DFT results

Ba3LaAu2Ga6 (space group P6/mmm) / r²SCAN / reflectance at 450 nm: 34 % / reflectance at 550 nm: 52 % / reflectance at 633 nm: 53 % / reflectance at 650 nm: 54 %
SrPdAu$_{11}$ (space group C2/m) / r²SCAN / reflectance at 450 nm: 48 % / reflectance at 550 nm: 56 % / reflectance at 633 nm: 63 % / reflectance at 650 nm: 64 %